Simulation summary

the reaction H2* → 2 H* on Si-terminated PtSi(011) (axes b < a < c) precovered with 11.4 F per nm² (1.58 nm² cell) was studied in harmonic transition-state theory on RPBE//rev-vdW-DF2 (remark: the layer has a lower arrangement that the search missed; the surface itself rearranges; counts from the reactant's rearranged layer; the search may have missed a lower arrangement of the layer; may include a further rebuilding of the surface; the layer is metastable), where its log10 γ (reaction probability per gas-phase collision with the surface, no blocking by the layer, 300 °C) equals -17.1.

Al on Hf's site next to Y on Hf's site in monoclinic HfO2 (space group P21/c) (charge -2, atom: O with 1 Al at 1.86 Å, 1 Hf at 2.07 Å and 1 Y at 2.24 Å, 1.9 Å from the defect) was studied in r²SCAN ΔSCF (remark: such values missed their lab check), where its O 1s core-level shift relative to the same site in the perfect crystal equals -0.96 eV, its O 1s core-level binding energy shift relative to the average over O sites in the perfect crystal equals -1.20 eV, its initial-state component of the oxygen 1s XPS chemical shift, referenced to the same crystallographic site in the defect-free host equals -1.11 eV and its final-state contribution to the O 1s core-level shift relative to the same site in the perfect crystal equals 0.15 eV.

Within binary-encounter-Bethe (BEB) theory on G0W0 levels//ωB97X-D3(BJ), gaseous Co(vtms)(CO)(NO) (name: carbonyl(nitrosyl)(vinyltrimethylsilane)cobalt) (remark: not checked against measurements; spin-contaminated) is found to have a total electron-impact ionization cross section Q_ion(50 eV) of 25.9 Å², a total electron-impact ionization cross section Q_ion(70 eV) of 27.9 Å², a total electron-impact ionization cross section Q_ion(100 eV) of 27.8 Å², a total electron-impact ionization cross section Q_ion(200 eV) of 23.1 Å², a total electron-impact ionization cross section Q_ion(500 eV) of 14.2 Å² and a total electron-impact ionization cross section Q_ion(1000 eV) of 8.79 Å².

Within r²SCAN+rVV10, C on Se's site in rock-salt PbSe (space group Fm-3m) is found to have a Bader charge of the C atom in charge state -2 of -1.38 e.

Within r²SCAN+rVV10, MeOH adsorbed on AlN(0001), with three F for every four top Al atoms (coverage 1.00 per nm², intact) (remark: the slab has an unscreened polarization field; a bond of the surface opens) is found to have a shortest bond from adsorbate O to surface Al of 1.84 angstrom, a shortest O-H···F hydrogen bond length, from adsorbate H to acceptor F of 1.63 angstrom, a maximum adsorption-induced C–O bond length change of 0.039 angstrom, a maximum adsorption-induced O–H bond length change of 0.031 angstrom and a maximum adsorption-induced C–H bond length change of -0.009 angstrom.

Within r²SCAN+rVV10, polar orthorhombic (Pca21) Hf0.5Zr0.5O2 with Ba on 6.25% of the cation sites and compensating vacancies on 3.12% of the O sites (clamped to the polar phase's (111) plane at +2% biaxial strain, in its own lowest orientation, one quasi-random Hf15Zr15Ba2O62 cell) (remark: the best-oriented polar phase is strongly distorted) is found to have a cell volume per cation of 34.64 Å³, a mean polar displacement of the anions from their fluorite sites of 0.208 angstrom and a mean biaxial stress (tension positive) of 3.0 GPa.

The band of the Ge-O stretch of OH bonded to Ge (mixed with the Ge-O stretch of O bonded to Ge and Hf; the higher in wavenumber of 2 such; one mode per cell) at the reacting site after the step Ge-O-H* + Hf(NMe2)4 → Ge-O-Hf(NMe2)3* + HNMe2 (earlier: GeCl4 binds at O-H and loses Cl as HCl, then H2O replaces the grafted group's Cl with OH, releasing HCl (three times)) on hydroxylated α-cristobalite SiO2(101) (single silanols, 4.9 OH/nm²) (1.6 nm² cell) was studied in r²SCAN+rVV10 (remark: the product may have lower forms), where its average length of the stretching bonds equals 1.744 angstrom, its interatomic force constant along the bond axis, from the Cartesian Hessian equals 24.6 eV/Å² and its weight of the assigned motion in the band equals 49 %.

Within r²SCAN+rVV10, DMAS/bare ZrN(100) (coverage 0.73 per nm², intact) is found to have a shortest bond from adsorbate N to surface Zr of 2.58 angstrom, a shortest bond from adsorbate H to surface Zr of 2.16 angstrom, a shortest bond from adsorbate Si to surface N of 1.75 angstrom, a maximum adsorption-induced Si–H bond length change of 0.128 angstrom, a maximum adsorption-induced Si–N bond length change of 0.104 angstrom and a maximum adsorption-induced C–N bond length change of 0.019 angstrom.

Within RPBE//r²SCAN+rVV10, the ligand transfer F* + AlCl(CH3)2 → CH3* + AlFCl(CH3), which hands CH3 to a top Al atom (originally bonded to 2 O and 2 F; already with 2 CH3 in place of as many F) on fluorinated α-Al2O3(0001), with 10.2 F per nm² (1.37 nm² cell) (remark: not checked against measurements; a state may be metastable; the starting surface has a lower form) is found to have a net reaction energy including product desorption, relative to the separated reactants, for the lowest-energy surface form found of 1.33 eV.

Within r2SCAN meta-GGA, migration of the Br interstitial in IrSi (space group Pnma) (at rest Br takes a site of Si and pushes that atom out, at the highest saddle for diffusion along [010], Br next to 4 Si and 4 Ir, host Si displaced off the lattice sites) is found to have a ħω of Br (softer of two modes perpendicular to the path, fixed host) of 20 meV and an energy ħω of the higher of the two Br modes transverse to the diffusion path (frozen lattice) of 29 meV.

The reaction Ti-O + H2S → Ti-SH + H-O of one molecule with one Ti-O bond in amorphous-phase TiO2 (at one 2.08 Å bond picked for a low transition state and for a low product, with the attacked Ti bonded to 5 O, and the leaving O to 2 Ti at an angle of 143° to the bond) was studied in r²SCAN on r²SCAN+rVV10 geometries (remark: barely checked against measurements; a learned potential made the glass; other bonds change too; probably about 0.2 eV too low, to judge by coupled cluster on molecules; the search is unsure in glasses with a metal; the attacked bond doesn't fully break; includes a lasting rearrangement of the glass), where its ETS (vs. free gas + empty glass) equals 1.19 eV.

Within HSE06 on r²SCAN geometries, Al_Cd substitutional defect at a 30° Shockley partial with Te core in CdTe (space group F-43m) (Burgers vector 1/6⟨112⟩, line along ⟨110⟩, glide plane (111), lowest core structure found, one defect per 18.5 Å of line) (remark: the same calculation in r2SCAN missed its lab check in Si; includes the potential of a charged line, which depends on the cell) is found to have a binding energy to the dislocation (positive = attractive) at a Fermi level 0.82 eV above the VBM of 0.54 eV and a binding energy to the dislocation (positive = attractive) at a Fermi level 1.46 eV above the VBM of 0.54 eV.

Within ωB97X-D3(BJ), gas-phase ligand exchange between RuH3(O)F and SiH4 to form RuH4(O) and SiH3F is found to have a d(Si–H) of the reacting bond in the second reactant of 1.48 angstrom, a Mayer's bond order for the reacting silicon-hydrogen bond in the second-listed reactant of 0.96 and a Hirshfeld atomic charge q(Si) in the second reactant of 0.29 e.

Within RPBE at r²SCAN's lattice, a nearest-neighbor Si_Ga–F_i pair in GaN (charge 0, Cs symmetry) (remark: further local modes may be missing) is found to have a F–Si bond length at the defect of 1.810 angstrom.

Te-site-doped ZnTe (F-43m) with 5.6×10²⁰ Br atoms per cm³ (3.12% of that sublattice) (periodic array of neutral dopants, at the undoped r2SCAN+rVV10 lattice, no spin-orbit coupling) was studied in r2SCAN meta-GGA (remark: not checked against measurements; the Fermi level is uncertain; the sampled k-points may miss some valleys), where its EF − EC equals 0.717 eV.

the gas-phase ion-pair formation e⁻ + Ni(EtCp)H → Ni(EtCp)⁺ + H⁻ + e⁻ was studied in CCSD(T)//ωB97X-D3(BJ) (remark: not checked against measurements; a ground state's spin is unsure), where its thermochemical threshold at 0 K equals 8.80 eV.

Within r²SCAN ΔSCF on r²SCAN+rVV10 geometries, a Mg atom (in C5H5Mg; bonded to 2 C, and to 3 N and Si of the surface) of reacted MgCp2 (split into C5H5Mg (on N and Si) and C5H5 (on Si)) on clean β-Si3N4(0001) surface (coverage 0.67 per nm²) (remark: its lab check passed, but had no case like this; the surface is metastable, as it has a lower form; its calibration, in a metal, may not carry over; other products may be lower) is found to have a binding energy Eb of the magnesium 2p3/2 level with respect to the vacuum level of the surface without adsorbates (calibrated to one measured line) of 56.19 eV.

TiBr4* dissociation to TiBr3* + Br* on the (110) face of Al-terminated Al3Ti carrying 3.6 CH3CH(CH2)CH3 per nm² (1.4 nm² cell) was studied in harmonic transition-state theory on RPBE//rev-vdW-DF2 (remark: the program warned about an electronic state; an adsorbed state may be short-lived; the layer rearranges into a higher form than its reference, and a lower one may exist; may be too fast, as any rise to the separated fragments isn't counted; the reactant is unbound in this method, so this means little), where its log10(k1/s⁻¹), forward step, T = 200 °C equals -21.2, its log10(k1/s⁻¹), forward step, T = 300 °C equals -15.5 and its log10(k1/s⁻¹), forward step, T = 400 °C equals -11.5.

Within harmonic transition-state theory on optB88-vdW//rev-vdW-DF2, the reaction Ir(EtCp)(chd)* → Ir(cyclo[C(CH2CH2)CHCHCHCH])(chd)* + H* on Ir(100) (chd: 1,3-cyclohexadiene) (remark: the same calculation in rev-vdW-DF2 missed its lab check on barriers) is found to have a log10 of the reactive uptake coefficient per gas-surface collision at T = 300 °C of 0.0.

Within r²SCAN with HSE06 band edges, the Ni_Y defect in rhombohedral YOF (space group R-3m) (remark: a further charge may be stable; the carriers may be the host's own; a charge may not be stable; this method missed its lab check) is found to have a most positive stable charge state of 2 e and a lowest value of q among the stable charge states of -3 e.

A nearest-neighbor Hf_In–O_i pair in InGaZnO4 (space group P2/m) (with its cations ordered, on the In site with 6 O neighbours at a mean 2.19 Å, net spin 0 μB at charge +1 and 1 μB at charge 0, in a metastable form at charge +1) was studied in HISS (remark: a lower electronic state was found; one charge is never the lowest (negative U); from an extrapolated curve; such barriers missed their lab check, and real ones can be far lower), where its Marcus electron-capture barrier, q = +1 equals 0.44 eV and its Marcus hole-capture barrier, q = 0 equals 0.01 eV.

Within harmonic transition-state theory on rev-vdW-DF2, the reaction Ni(tmeda)Cl2* → Ni(CH3N(CH2)CH2CH2N(CH3)CH3)Cl2* + H* on Al-terminated NiAl(100) (tmeda: tetramethylethylenediamine) (remark: this method missed its lab check on barriers; the program warned about an electronic state; the barrier may be far too high, as the path may not begin at the reactant's lowest pose; it probably has a faster way to split) is found to have a log10(k1/s⁻¹), forward step, T = 200 °C of -1.0, a log10(k1/s⁻¹), forward step, T = 300 °C of 1.8, a log10(k1/s⁻¹), forward step, T = 400 °C of 3.7, a log10 of the reverse rate constant in s⁻¹ at 300 °C, per site at unit coverages of -6.5 and a log10 of the reactive uptake coefficient per gas-surface collision at T = 300 °C of 0.0.

Within r²SCAN with half a core hole, an O atom (neighbours Ga at 1.83 Å (which has 4 O), Ga at 1.91 Å (4 O), Zn at 2.00 Å (5 O); 2.59 Å from the defect) at an O vacancy (charge 0; the missing O was bonded to 3 Ga; nearest metals Ga at 1.5 Å, Ga at 1.8 Å, Ga at 2.4 Å, Zn at 3.2 Å and Ga at 3.5 Å) in amorphous Ga-Zn oxide (Ga:Zn = 5:1) (1 eV broadening, energy scale calibrated to ZnO's measured peak) (remark: not checked against measurements; a learned potential made the glass) is found to have a σ_peak (O K-edge absorption, 1st of 5 peaks) of 1.04 Mb, an O K-edge XAS intensity at the top of peak 2 of 5 (as a cross section) of 1.18 Mb, a σ_abs at the 3rd of 5 O K-edge peaks of 0.63 Mb, a maximum cross-section of the 4th of 5 peaks in the O K-edge absorption spectrum of 0.64 Mb and a maximum cross-section of the 5th of 5 peaks in the O K-edge absorption spectrum of 0.48 Mb.

The Sc_Al defect in AlSb (with the pure elements as reservoirs) was studied in rev-vdW-DF2 with HSE06 band edges (remark: not checked against measurements), where its formation energy ΔEf with the Fermi level at the center of the bandgap equals -0.04 eV and its energetically most favorable charge state, Fermi level halfway between VBM and CBM equals 0.00 e.